Calculated properties

DFT-PBEsol run on TiBr3, atomically thin sheet, +1.5% uniaxial strain along a shortest lattice vector finished: total magnetic moment per atom = 0.2 μB per atom
PET-OMat-S (machine-learned potential) run on K6ZnSe4 (P63mc) finished: E_form = -1.1 eV per atom
rev-vdW-DF2 run on MoWV2S8 (P-6m2, hexagonal), -1.5% biaxial strain in the (0001) plane finished: cell length a = 3.117 angstrom, lattice parameter c = 24.33 angstrom, mass density = 5.175 g cm⁻³, average distance from each atom to its closest neighbor = 2.370 angstrom, shortest bond length from V to its first coordination sphere = 2.338 angstrom, maximum distance from V to its first-shell neighbors = 2.339 angstrom
DFT-PBE run on Zr2Ge2PI (P4mm, tetragonal) finished: volume = 21 A^3/atom
PET-OMAD-S (machine-learned potential) run on ScInN2 (P4/mmm) finished: volume = 12 A^3/atom
DFT-PBEsol run on PtMnAs (F-43m, cubic) finished: computed band gap E_g = 0.0 eV
DFT-PBEsol run on Cu5Co9 (P3m1, trigonal), -1.6% biaxial strain in the (0001) plane finished: computed band gap E_g = 0.0 eV
DFT (r2SCAN) run on InGaAlAs3 (P3m1) finished: Debye temperature (elastic) = 319.8 K
DFT-PBE run on WS2, atomically thin sheet finished: lowest zone-center optical phonon frequency (negative if imaginary) = 285.3 cm⁻¹
DFT-PBE run on Ca2Mn2Ga (C2/c) finished: cell length a = 9.810 angstrom, b-axis length = 6.004 angstrom, lattice parameter c = 7.952 angstrom, conventional unit cell angle β = 103.1 degrees
DFT-PBEsol run on In4PAsSb2 (Cm, monoclinic) finished: mass density = 5.506 g cm⁻³, average distance from each atom to its closest neighbor = 2.646 angstrom, cell length a = 14.64 angstrom, b-axis length = 4.420 angstrom, lattice parameter c = 7.659 angstrom, conventional unit cell angle β = 100.1 degrees
DFT-PBE run on CSi3 (P-4m2, tetragonal), at 6 GPa finished: (V − V_0)/V_0 = -4.353 %